DFT results

Calculations on ZrSnF8 (space group P42/m) with DFT-r2SCAN yield a cell volume per atom of 18 A^3/atom. With r2SCAN+U, by a search for non-collinear orders, we obtain for Cu2FeRh3O7 (space group P63/mmc) a net magnetic moment (non-collinear calculation) of 0.00 μB per formula unit. Calculations on the (101) surface of CoIr (space group I41/amd) with DFT-r2SCAN yield a WF of 4.5 eV. Calculations on orthorhombic PdCu2GeO5 (space group Pmma) with DFT-r2SCAN yield a magnetic moment per atom of 0.0 μB/atom. Calculations on monoclinic CoSrO2F (space group P21/c) (NM calculation) with r2SCAN+U yield a cell volume per atom of 13 A^3/atom. With DFT-r2SCAN, we obtain for D024 Pt3Hf a modulus of rigidity of 114 GPa and a modulus of elasticity of 296 GPa. With DFT-r2SCAN, we obtain for tetragonal Co4La3Ge4 (space group I4/mmm) a theoretical density of 7.36 g/cm3, an energy relative to the most stable decomposition products of 37 meV per atom, a cohesive energy of 4.75 eV/atom and a Fermi-level density of states of 0.51 per eV per atom. With DFT-r2SCAN, we obtain for tetragonal InCo2Sc2 (space group P4/mbm) an incompressibility of 91 GPa. With DFT-r2SCAN, we obtain for hexagonal CoLu (space group P63/mmc) a largest local moment of 1.28 μB, a saturation magnetization of 0.00 T, an absolute value of the spin polarization at E_F of 0.00 % and a lowest energy among non-FM spin configurations, referenced to FM of -26.8 meV per magnetic atom. With DFT-PBEsol, we obtain for orthorhombic SnTl2S2 (space group Fddd) a theoretical density of 7.06 g/cm3, an energy relative to the most stable decomposition products of 32 meV per atom and a Fermi-level density of states of 0.06 per eV per atom. With r2SCAN+rVV10, we obtain for tetragonal In2AgSbTe2 (space group I-4m2) an enthalpy of formation of -0.3 eV/atom. With DFT-r2SCAN, we obtain for orthorhombic Al3Mn4Hf2C3 (space group Cmcm) a theoretical density of 7.69 g/cm3, an energy relative to the most stable decomposition products of 103 meV per atom, a cohesive energy of 5.37 eV/atom and a Fermi-level density of states of 0.36 per eV per atom. With DFT-r2SCAN, we obtain for monoclinic Mn3SiO8 (space group C2/m) an incompressibility of 267 GPa. With r2SCAN+rVV10, we obtain for Cs2ErInBr6 (space group C2/c) (remark: 4f levels left out) a calculated E_g of 3.7 eV. Calculations on rhombohedral rubidium niobate (space group R-3) with DFT-HSE06 yield a calculated minimum direct band gap of 5.49 eV. Calculations on tetragonal Co4Fe9 (510) (space group I4/m) with DFT-r2SCAN yield a WF of 4.9 eV. Calculations on Cu20Zn3Be7O40 (space group I-4m2) with DFT-r2SCAN yield an enthalpy of formation of -1.1 eV/atom. With r2SCAN+rVV10, we obtain for trigonal Hg2SrAs2 (space group P-3m1) an incompressibility of 53 GPa. With the RPA on the spins' coupling (on r2SCAN+U's orbitals), we obtain for cubic Co7Cs7O16 (space group P-43m) an E_AFM − E_FM (RPA) of -344 meV per magnetic atom and a single-anion-mediated magnetic coupling from the RPA of -100.4 meV. With DFT-r2SCAN, we obtain for orthorhombic Be2BO6N (space group Pma2) a cell volume per atom of 11 A^3/atom. With r2SCAN+U, we obtain for triclinic MoHf2O6 (space group P-1) an incompressibility of 239 GPa. With a test of r2SCAN+U's magnetic order (no splitting calculated), we obtain for LaCoO3 (space group R-3c) (remark: not an altermagnet) a HSE06 mean altermagnetic band splitting of 0.000 eV. Calculations on tetragonal Mn2BeF6 (space group I41/acd) with r2SCAN+U yield a largest local moment of 4.29 μB, a saturation magnetization of 0.00 T and a lowest energy among non-FM spin configurations, referenced to FM of -8 meV per magnetic atom. Calculations on monoclinic Fe2LuO4 (space group P2/m) with r2SCAN+U yield a theoretical density of 6.75 g/cm3 and an energy relative to the most stable decomposition products of 23 meV per atom.